Calculated properties

- MoMn2Al5 (I4/mmm): hybrid DFT (HSE06) calculated bandgap energy 0.00 eV
- Sb₂AsTe (C2/m, #12), applied [010]–[100] shear of +4.5%: r2SCAN-L calculated bandgap energy 0.00 eV
- Pd₂TeSe₃ (Pc, #7), -0.75% equibiaxial strain in (010): EV93 calculated bandgap energy 0.00 eV
- SnPS₃ (R-3, #148): TPSSh calculated bandgap energy 2.06 eV